Simulation summary

## Co0.75Zn0.25PtF6 (space group R-3, #148), random solid solution
r2SCAN+U results
ΔH_mix: 0.1 meV atom⁻¹
interaction parameter Ω: 0.003 eV per shared site
spin magnetisation per atom: 0.28 μB/atom
crystal density: 6.22 g/cc
excess volume relative to Vegard's law: 0.0 %